Within DFT (r2SCAN), BaTi2SnO6 [R3m] is found to have a density of 5.78 g/cm³, an energy above competing phases of 78 meV/atom and a cohesive energy of 6.09 eV/atom.